HSE06 ΔSCF on r2SCAN+rVV10 geometries gives an O atom (in Cl4HOSi2; bonded to H and Si; donating an H bond to O) of the adsorbed product of the step O-Si(SiCl3)Cl2* + H2O → O-Si(SiCl3)Cl(OH)* + HCl (earlier: Si2Cl6 binds at O-H and loses Cl as HCl; SiCl3 = trichlorosilyl) on amorphous InGaZnO₄ surface at a coverage of 6.9 OH per nm² (surface coverage 0.86 nm⁻²) (remark: not checked against measurements; one small patch, and a learned potential made the glass; the surface is metastable, as it has a lower form; the product may have lower forms) an O 1s BE shift from O with 2 bonded H neighbors in H₂O vapor of -3.09 eV.
HSE06 ΔSCF on r2SCAN geometries gives substitutional Se on the O site (Se_O) in alpha-quartz SiO₂ (#154) (charge 0, atom: O with 2 Si at 1.61 to 1.63 Å, 3.3 Å from the defect) (remark: such values missed their lab check) an O 1s binding energy shift with respect to the pristine bulk of 0.02 eV.
LAK ΔSCF on r2SCAN geometries gives an O atom (neighbours Ga at 1.86 Å (which has 4 O), Zn at 1.86 Å (4 O), In at 2.18 Å (6 O)) in amorphous In-Ga-Zn oxide (In:Ga:Zn = 3:1:2) (defect-free, quenched sample 6) (remark: not checked against measurements; a learned potential made the glass) a core-electron binding energy shift ΔCEBE of O 1s from the O mean in the defect-free film of 0.05 eV.
PBEsol ΔSCF on r2SCAN+rVV10 geometries predicts that an O atom (bonded to H and C; donating an H bond to O) of intact adsorbed tBuCOOH on amorphous HfO₂ surface at a coverage of 6.7 OH per nm² (surface coverage 0.84 nm⁻²) (remark: not checked against measurements; one small patch, and a learned potential made the glass; at best metastable, as a reacted form is lower) has a core-level O 1s binding-energy shift (relative to O bonded to H and C in gaseous tBuCOOH) of -1.81 eV.
PBEsol ΔSCF on HSE06 geometries gives an O atom (bonded to 2 Si at 1.62 to 1.66 Å with an angle of 145°; 3.4 Å from the defect's centre; 0.5 Å into the amorphous SiO2 from the interface) at a Si dangling bond (backed by three Si, a centre of the Pb family) (charge 0; spin moment 1 μB; 1.0 Å into the Si from the interface) in a stack of SiO₂/Si(110) system with nitrogen incorporation (remark: atoms' shifts narrowly missed their lab check; one small model of the interface; the mean of any spin-split line) an EB(O 1s, with defect) − EB(O 1s, same atom without defect) of -0.01 eV.
PBEsol ΔSCF on HSE06 geometries predicts that an O atom (bonded to 2 Si at 1.64 Å with an angle of 164°; 2.4 Å into the amorphous SiO2 from the Si/SiO2 interface at the channel's upper face) in a stack of HfO2/SiO2 on Si(001) (remark: atoms' shifts narrowly missed their lab check; one small model of the interface) has an O 1s core-level shift relative to the mean binding energy inside the amorphous SiO₂ on the channel's top face of 0.11 eV, an initial-state O 1s CLS vs. the mean line inside a-SiO₂ on the upper channel face of 0.20 eV and a final-state term of ΔBE(O 1s) vs. avg. BE inside a-SiO₂ on the channel's top side of -0.09 eV.
HSE06 ΔSCF on r2SCAN geometries gives the Ge–O complex (Ge_Ga–Oᵢ) in β-Ga₂O₃ (#12) (charge +1, on the Ga site with 6 O at 1.94 to 2.08 Å and the O site with 3 Ga at 1.84 to 1.94 Å, atom: O with 1 O at 1.43 Å and 1 Ge at 1.85 Å, part of the defect) (remark: such values missed their lab check) an O 1s XPS chemical shift vs. the mean of all oxygen sites in the defect-free crystal of 2.08 eV.